Calculations on the Sr-Mg-Ag-Sn compound SrMgAgSn2 (space group I-4m2) with HSE03 (remark: without LO-TO splitting) yield a highest-frequency Γ mode without LO–TO splitting of 232 1/cm.
With DFT-LDA, we obtain for AlB2-type B2V a DOS within ~0.4 eV of E_F of 0.408 states/eV per atom.